First-principles data

Ta2AsPO10 (space group P-4m2) by DFT (PBEsol) (remark: doubtful) -> hole mass (harmonic mean over directions) 1.977 m_e
Sr-Ca-Al compound Sr2CaAl3 (space group No. 123) by SevenNet-0 (machine-learned potential) -> formation energy -0.06 eV per atom
ZnHgTe2 (space group P3m1), +1.5% biaxial strain in the (11-20) plane by hybrid DFT (HSE06) -> calculated band gap 0.55 eV
Zn5S3TeSe (space group P1) by DD-r²SCANH -> calculated band gap 3.16 eV
Mo-Ru compound MoRu (space group No. 221) by vdW-DF-cx -> density of states within about 0.2 eV of the Fermi level 2.216 states/eV per atom, mean Fermi velocity 3.227 10⁵ m/s, largest spin moment on one atom 0.001 μB
tantalum titanium carbide (Ta3TiC4) (space group No. 47) by DFT (LDA) -> calculated band gap 0.00 eV
gallium aluminum nitride (Ga2AlN3) (space group No. 119), uniaxially strained by -1.6% along [110] by PET-OMAD-S (machine-learned potential) -> volume 11.0 Å³ per atom
Ta-Mo-Pd compound Ta2MoPd (space group No. 225) by PET-OMat-S (machine-learned potential) -> longitudinal speed of sound in a polycrystal 4.437 km/s, transverse speed of sound in a polycrystal 1.911 km/s, elastic Debye temperature 250.9 K